formula & case & method & remark & result \\
\hline
Si0.5Ge0.5(100)-(2×1), one H per dimer atom, with 4.9 H per nm² then replaced by Br & reaction H(surface) + 1/2 Br2(g) → Br(surface) + 1/2 H2(g), 1.23 nm² cell & rev-vdW-DF2//r2SCAN+rVV10 & r2SCAN+rVV10 missed its lab check on metals; one random arrangement of the alloy & ΔEr averaged over coverage from 0 to this value -1.32 eV \\
initially bare Cu(110), after adsorbing 1.4 Cl per nm² & reaction Cl(g) → Cl(surface), 0.72 nm² cell & rev-vdW-DF2//r2SCAN+rVV10 & r2SCAN+rVV10 missed its lab check & ΔEr averaged over coverage from 0 to this value -3.60 eV \\
hydroxylated wurtzite ZnO(0001), with 5.6 bridging OH per nm², after adsorbing 3.7 HCl per nm² & reaction HCl(g) → HCl(surface, split or whole), 1.08 nm² cell & RPA@PBEsol//r2SCAN+rVV10 & not checked against measurements; a rebuilt layer, which a real surface needn't reach; the polar slab has an unscreened field & ΔEr averaged over coverage from 0 to this value -1.97 eV \\
hydroxylated monoclinic ZrO2(-111), with 4.5 bridging OH per nm², after replacing 0.8 OH per nm² by F & reaction OH(surface) + 1/2 F2(g) → F(surface) + 1/2 O2(g) + 1/2 H2(g), 1.33 nm² cell & RPBE//r2SCAN+rVV10 & not checked against measurements & ΔEr averaged over coverage from 0 to this value -1.10 eV \\
initially bare Mo(110), after adsorbing 1.2 Cl per nm² & reaction HCl(g) → Cl(surface) + 1/2 H2(g), 0.84 nm² cell & rev-vdW-DF2//r2SCAN+rVV10 & r2SCAN+rVV10 missed its lab check & ΔEr averaged over coverage from 0 to this value -2.15 eV \\
Al(110) + 26.7 F/nm² (adsorbed on the bare surface) & reaction HF(g) → F(surface) + 1/2 H2(g), 0.90 nm² cell & RPBE//r2SCAN+rVV10 & r2SCAN+rVV10 missed its lab check; a rebuilt layer, which a real surface needn't reach & ΔEr averaged over coverage from 0 to this value -1.62 eV \\
Ir(111) + 15.7 Cl/nm² (adsorbed on the bare surface) & reaction 1/2 Cl2(g) → Cl(surface), 0.76 nm² cell & rev-vdW-DF2//r2SCAN+rVV10 & r2SCAN+rVV10 missed its lab check; a rebuilt layer, which a real surface needn't reach & ΔEr averaged over coverage from 0 to this value -1.07 eV; mean ΔE_rxn from 11.8 nm⁻² up to this coverage -0.38 eV \\
initially bare CoSi2(111), ending in a Si-Co-Si trilayer, after adsorbing 24.6 H per nm² & reaction 1/2 H2(g) → H(surface), 1.10 nm² cell & rev-vdW-DF2//r2SCAN+rVV10 & not checked against measurements; a rebuilt layer, which a real surface needn't reach & ΔEr averaged over coverage from 0 to this value -0.03 eV; mean ΔE_rxn from 16.4 nm⁻² up to this coverage 0.34 eV \\
F-exchanged Si(100)-(2×1):H (one H per dimer atom) with 0.8 H per nm² converted to F & reaction H(surface) + HF(g) → F(surface) + H2(g), 1.18 nm² cell & HSE06//r2SCAN+rVV10 & r2SCAN+rVV10 missed its lab check on metals & ΔEr averaged over coverage from 0 to this value -0.83 eV \\
initially clean amorphous InGaZnO4 with 1.7 O atoms per nm² each replaced by 2 Br & reaction O(surface) + 2 HBr(g) → 2 Br(surface) + H2O(g), 1.16 nm² cell & rev-vdW-DF2//r2SCAN+rVV10 & not checked against measurements; one patch of a glass that a learned potential made & ΔEr averaged over coverage from 0 to this value -2.86 eV; mean ΔE_rxn from 0.9 nm⁻² up to this coverage -2.66 eV \\
HF/Ge(100) at a coverage of 4.7 HF per nm², starting from the clean p(2×2) buckled-dimer surface & reaction HF(g) → HF(surface, split or whole), 1.28 nm² cell & RPBE//r2SCAN+rVV10 & r2SCAN+rVV10 missed its lab check on metals; a rebuilt layer, which a real surface needn't reach & ΔEr averaged over coverage from 0 to this value -0.71 eV; mean ΔE_rxn from 3.1 nm⁻² up to this coverage -0.01 eV \\
restructured bare (010) surface of β-Ga2O3 following adsorption of 15.3 molecules of HF per square nanometer & reaction HF(g) → HF(surface, split or whole), 1.37 nm² cell & HSE06//r2SCAN+rVV10 & not checked against measurements; a rebuilt layer, which a real surface needn't reach & ΔEr averaged over coverage from 0 to this value -1.19 eV; mean ΔE_rxn from 10.2 nm⁻² up to this coverage -0.65 eV \\
initially clean diamond(100)-(2×1) with symmetric dimers after adsorption of 11.9 F atoms per nm² & reaction HF(g) → F(surface) + 1/2 H2(g), 1.01 nm² cell & HSE06//r2SCAN+rVV10 & r2SCAN+rVV10 missed its lab check on metals; r2SCAN+rVV10's magnetism here may be an artefact & ΔEr averaged over coverage from 0 to this value -0.88 eV \\
initially bare NiAl(110), after adsorbing 4.3 H per nm² & reaction 1/2 H2(g) → H(surface), 0.92 nm² cell & RPBE//r2SCAN+rVV10 & r2SCAN+rVV10 missed its lab check & ΔEr averaged over coverage from 0 to this value -0.17 eV; mean ΔE_rxn from 1.1 nm⁻² up to this coverage -0.17 eV \\
initially bare TiN(100), after adsorbing 16.8 F per nm² & reaction 1/2 F2(g) → F(surface), 0.71 nm² cell & r2SCAN+rVV10 & not checked against measurements; a rebuilt layer, which a real surface needn't reach; the slab may be too thin & ΔEr averaged over coverage from 0 to this value -4.02 eV; mean ΔE_rxn from 11.2 nm⁻² up to this coverage -3.43 eV \\
F-covered GaN(10-10) at a coverage of 12.2 F atoms/nm², starting from the clean surface & reaction HF(g) → F(surface) + 1/2 H2(g), 0.99 nm² cell & HSE06//r2SCAN+rVV10 & not checked against measurements; a rebuilt layer, which a real surface needn't reach & ΔEr averaged over coverage from 0 to this value -0.25 eV \\
F-covered InP(110) at a coverage of 10.9 F atoms/nm², starting from the clean surface & reaction F(g) → F(surface), 1.47 nm² cell & RPBE//r2SCAN+rVV10 & r2SCAN+rVV10 missed its lab check on metals; a rebuilt layer, which a real surface needn't reach & ΔEr averaged over coverage from 0 to this value -3.98 eV \\
initially bare NiO(100), after replacing 2.9 O per nm² by 2 Cl each & reaction O(surface) + Cl2(g) → 2 Cl(surface) + 1/2 O2(g), 1.38 nm² cell & r2SCAN+rVV10 & not checked against measurements; a rebuilt layer, which a real surface needn't reach & ΔEr averaged over coverage from 0 to this value -0.95 eV \\
β-Si3N4(0001) with 6.0 NH2 and 6.0 NH per nm², after replacing 2.0 NH2 per nm² by F & reaction NH2(surface) + 1/2 F2(g) → F(surface) + 1/2 N2(g) + H2(g), 1.50 nm² cell & r2SCAN+rVV10 & not checked against measurements & ΔEr averaged over coverage from 0 to this value -2.90 eV \\
hydroxylated α-cristobalite SiO2(101) (4.9 single silanols/nm²) after adsorption of 2.5 HF/nm² & reaction HF(g) → HF(surface, split or whole), 1.63 nm² cell & rev-vdW-DF2//r2SCAN+rVV10 & not checked against measurements & ΔEr averaged over coverage from 0 to this value -0.99 eV; mean ΔE_rxn from 1.2 nm⁻² up to this coverage -1.02 eV \\
4H-SiC(0001), with one H on each top Si atom, after adsorbing 4.1 H per nm² & reaction 1/2 H2(g) → H(surface), 0.98 nm² cell & rev-vdW-DF2//r2SCAN+rVV10 & r2SCAN+rVV10 missed its lab check on metals; a rebuilt layer, which a real surface needn't reach; on the hexagonally stacked one of this polytype's two terraces & ΔEr averaged over coverage from 0 to this value 0.45 eV; mean ΔE_rxn from 2.0 nm⁻² up to this coverage 0.22 eV \\
initially bare amorphous Al2O3, after replacing 7.2 O per nm² by 2 Cl each & reaction O(surface) + Cl2(g) → 2 Cl(surface) + 1/2 O2(g), 1.11 nm² cell & HSE06//r2SCAN+rVV10 & not checked against measurements; a rebuilt layer, which a real surface needn't reach; one patch of a glass that a learned potential made & ΔEr averaged over coverage from 0 to this value 0.18 eV \\
initially bare RuAl(110), after adsorbing 4.0 S per nm² & reaction 1/2 S2(g) → S(surface), 1.00 nm² cell & r2SCAN+rVV10 & this method missed its lab check; r2SCAN+rVV10's magnetism here may be an artefact & ΔEr averaged over coverage from 0 to this value -3.19 eV; mean ΔE_rxn from 1.0 nm⁻² up to this coverage -3.24 eV \\
initially bare cubic TaN(100), after adsorbing 7.8 Cl per nm² & reaction 1/2 Cl2(g) → Cl(surface), 0.77 nm² cell & r2SCAN+rVV10 & not checked against measurements; r2SCAN+rVV10's magnetism here may be an artefact; the starting surface has a lower form & ΔEr averaged over coverage from 0 to this value -2.81 eV; mean ΔE_rxn from 5.2 nm⁻² up to this coverage -2.41 eV \\